Computed values

DFT (PBEsol) gives a neutral N vacancy (V_N) (site 1 of 2) in Al1 Ga5 N2 P4 in Cm (36-atom cell, from the pure elements) a defect formation energy of 2.00 eV.

HISS predicts that an atomically thin sheet of ordered W0.6Mo0.4S2 in Cm (2 layers) has a calculated bandgap of 1.83 eV.

rVV10 gives Mo3 Se4 Te4 V1 in P3m1 (remark: doubtful: the moment doesn't fit the electron count, so bands are partly filled on this k-mesh) an electronic density of states near the Fermi level (within about 0.4 eV) of 0.223 states/eV per atom, a spin polarisation near the Fermi level of -16.29 % and a maximum local spin moment of 0.865 Bohr magnetons.

PET-OMat-S (machine-learned potential) predicts that the (10-10) surface of U2Co3Si in P63/mmc (13.1 Å film) has an E_surf of 1.95 J/m2.

BEEF-vdW predicts that Co3 Cu4 Hf4 Ir1 Sc4 in P-43m (remark: doubtful: it includes the strain energy of another functional's geometry) has a formation energy from the elements of -0.35 eV per atom.

DFT (PBEsol) predicts that a (110)-oriented surface of Pt1 Sb1 Yb1 in F-43m (4.6 Å film) has an electronic density of states near the Fermi level (within about 0.2 eV) of 4.700 states/eV per atom.

r2SCAN+D4+SOC predicts that the (100) surface of La7Bi3N2 in Cmmm (7.7 Å film) has an electronic density of states near the Fermi level (within about 0.2 eV) of 0.897 states/eV per atom.

mBEEF predicts that a (110)-oriented surface of Fe1 Hf2 In1 in P4/mmm (10.7 Å film) (remark: doubtful: it includes the strain energy of another functional's geometry) has an E_surf of 1.50 J/m2.

r2SCAN meta-GGA predicts that a Se substitutional on S (Se_S) (4-fold site) in Rh3 S8 in R-3 (1 in 24) has an a of 8.121 Å, a lattice parameter c of 9.768 Å, a doped-site bond distance d_avg, averaged over the 4 nearest neighbours of 2.407 Å and an atomic volume change ΔΩ/Ω0 of 1.101 %.

MACE-MPA-0+D3(BJ) (machine-learned potential) predicts that Cu1 O6 Sc3 in P-1 has a Debye temperature from elastic constants of 606.6 K.

r2SCAN+D3(BJ) predicts that an atomically thin sheet of Mo3 S6 Se4 W2 in Cm (2 layers) has an average nearest-neighbor distance of 2.432 Å, a thickness excluding van der Waals radii of 9.819 Å and a mean interlayer spacing ⟨d⟩ of 6.360 Å.

MACE-MPA-0 (machine-learned potential) gives a (110)-oriented surface of Pt1 Rh2 Ru1 in P4mm (3.8 Å film) an E_surf of 2.29 J/m2.

r2SCAN meta-GGA gives a Se substitutional on Al (Se_Al) (site 1 of 2) in Al4 O7 Sr1 in C2/c (1 in 8) a ΔE_sub of 9.37 eV.

r2SCAN meta-GGA predicts that Cd1 Hg1 Te8 Zn6 in Cm has an effective mass of electrons of 0.10 m_0.

HISS gives neutral antisite Co on the Nb sublattice (Co_Nb) in Co3 Cu1 Nb2 in R-3m (24-atom cell) a spin polarisation near the Fermi level of 14.33 % and a maximum local spin moment of 2.095 Bohr magnetons.

HSE06 hybrid DFT predicts that a (11-20)-oriented surface of F6 K1 U1 in R-3 (3.8 Å film) has a maximum local spin moment of 0.857 Bohr magnetons.

r2SCAN meta-GGA predicts that a (001)-oriented surface of Bi1 Zr8 in I4/mmm (6.3 Å film) has an E_surf of 1.50 J/m2.

r2SCAN+rVV10 gives an atomically thin sheet of F4 In2 Pb1 in I4/mmm (1 layer) a cleavage energy Ecl of 0.46 J/m2.

r2SCAN meta-GGA gives wurtzite AlAs in P63mc (remark: doubtful) an effective mass of electrons of 0.31 m_0. In the lab, AlAs (F-43m) shows an electron mass of 0.71 m_e (low temperature).

r2SCAN meta-GGA gives the (110) surface of ZrAuZn2 in F-43m (9.1 Å film) an average nearest-neighbor distance of 2.717 Å, a geometric slab thickness excluding atomic radii of 7.986 Å and a minimum interatomic distance of 2.685 Å.

DFT (PBEsol) gives a (100)-oriented surface of Br2 Li4 O1 in I4/mmm (9.7 Å film) an E_surf of 0.40 J/m2.

r2SCAN meta-GGA gives a (001)-oriented surface of Mg1 Y2 in Cmcm (5.4 Å film) an E_surf of 0.95 J/m2.

HSE06 hybrid DFT gives a neutral Se vacancy (V_Se) (site 2 of 3) in Cd1 S3 Se3 Zn5 in Cm (36-atom cell, from the pure elements) a defect formation energy of 4.02 eV.

HSE06 hybrid DFT predicts that Cu3 In2 O6 Sc1 in C2/m has an avg. distance from In to its 6 NNs of 2.181 Å and an avg. distance from Sc to its 6 NNs of 2.131 Å.